Calculations on 3C-SiC (F-43m) with As on 0.926% of the C sites (4.5×10²⁰ cm⁻³) (periodic array of neutral dopants, at the undoped r2SCAN lattice) with r2SCAN (remark: not checked against measurements) yield an average linear lattice strain if the cell were allowed to relax of 0.217 %, a linear lattice strain per unit dopant concentration of 4.83 Å^3 and a calculated bandgap variation arising from impurity-induced lattice strain alone of 0.004 eV.